Calculated properties

PbS2 [Pnnm]
functional: WC
remark: doubtful: it includes the strain energy of another functional's geometry
formation energy from the elements: -0.26 eV per atom

La2Co2B3C [P1]
functional: r2SCAN
formation energy from the elements: -0.25 eV per atom

Ca2TiPd3Sb4 [P-4m2]
functional: PBEsol+DMFT
maximum PM-phase persistent d-shell moment: 0.424 Bohr magnetons
largest instantaneous d-shell magnetic moment: 1.678 Bohr magnetons

Ti3Pt [Pm-3n], vanadium incorporated on the Pt sublattice, 1/8 substitution
functional: HSE06
density of states within about 0.4 eV of the Fermi energy: 0.900 states/eV per atom

CaPdIn5 [P4/mmm], neutral Pd vacancy (V_Pd), periodic cell with 28 atoms
functional: r2SCAN
density of states within about 0.4 eV of the Fermi energy: 0.358 states/eV per atom

CdS [Cmc21]
functional: PBEsol
density: 4.834 g/cc
mean NN distance: 2.525 Å
average nearest-neighbor distance around Cd (CN = 4): 2.526 Å
experiment: CdS (hexagonal, P63mc): density 4.82 g/cm³ (298 K)

Sc4RuRh2Sn [R-3m], neutral Sc vacancy (V_Sc) (11-fold site), periodic cell with 32 atoms
functional: r2SCAN
average displacement of first-nearest-neighbor atoms away from the defect site: -0.173 Å
maximum host-atom displacement: 0.577 Å

CmCl3 [P63/m]
functional: HISS
magnetic moment per atom: 1.75 μ_B/atom

In3Al2AsSb4 (100) [C2], d_slab = 19.8 Å
functional: r2SCAN
calculated minimum direct band gap: 1.015 eV

Hf2NbMoC4 [R3m]
functional: r2SCAN
a-axis length: 3.210 Å
cell length c: 31.14 Å
density: 10.64 g/cc
mean NN distance: 2.251 Å
shortest interatomic distance d_min: 2.204 Å

Pt2PdIn4, film with its surfaces parallel to the (10-11) planes, thickness ≈ 7 Å, indices referred to the ordered cell, Al substituted for the outermost In
functional: PBEsol
electron work function: 4.50 eV

BaGeAs2 (110) [I-42d], d_slab = 7.9 Å
functional: r2SCAN
CBM depth below vacuum: 2.80 eV

Hf4AuZn3 [Pmm2]
functional: MS1
density of states within about 0.4 eV of the Fermi energy: 0.863 states/eV per atom

Nb2PdPtGe2 [Pmc21]
functional: r2SCAN
polycrystalline transverse sound velocity: 2.444 km s⁻¹
elastic Debye temperature θD: 325.2 K

ordered Hg0.5Zn0.5S (11-20) [R3m], d_slab = 5.9 Å
functional: PBEsol
valence band maximum below the vacuum level: 5.83 eV

Ti4AuGaC2 (11-20) [P-6m2], d_slab = 4.6 Å
functional: PBEsol
surface formation energy: 2.43 J/m2

K2NaAg3C6N6 [P-31m], neutral antisite Na on the Ag sublattice (Na_Ag), relative to the pure elements, supercell of 36 atoms
functional: r2SCAN
ΔEf: -1.22 eV

TaRh [Pmma], Zr substituting for Ta (site 1 of 2), 1 in 12
functional: PET-OMAD-S (machine-learned potential)
substitutional energy: -0.29 eV

ilmenite ZnSnO3 (11-20), d_slab = 5.3 Å
functional: PBEsol
CBM depth below vacuum: 5.39 eV

CdHg3Se4 [I-42m], As substituting for Se, 1 in 16
functional: B3LYP
remark: doubtful
total spin magnetic moment of the cell: 2.999 Bohr magnetons
largest local spin magnetic moment μ_spin: 0.302 Bohr magnetons

Pd2Pt3Te [C2/m]
functional: PBEsol
remark: doubtful: the average over energy may be far from the value at the Fermi level itself, and can even change the other way
density of states within about 0.4 eV of the Fermi energy: 0.721 states/eV per atom

InGaBP3 [Imm2], neutral In self-interstitial (In_i), relative to the pure elements, supercell of 30 atoms
functional: LDA
remark: doubtful: it includes the strain energy of another functional's geometry
ΔEf: 0.92 eV

MgTiNb2O8 [C2], neutral Nb vacancy (V_Nb) (4-fold site), relative to the pure elements, supercell of 24 atoms
functional: vdW-DF2
remark: doubtful: the cell isn't fully relaxed
ΔEf: 15.28 eV

PtGaAl4 [I41/amd]
functional: PET-OMat-S (machine-learned potential)
remark: without LO-TO splitting
highest phonon wavenumber at q = 0 (without LO–TO splitting): 349 cm^-1